According to PET-OMat-S (machine-learned potential), HfTa2Nb2N5 (space group I4mm) (I4mm order with 40% unlike pairs) has a V/N of 11.1 Å³ per atom. According to DFT (PBE), Ga2NP (space group No. 156) (under biaxial strain of -2% in the (0001) plane) has a calculated energy band gap of 0.00 eV.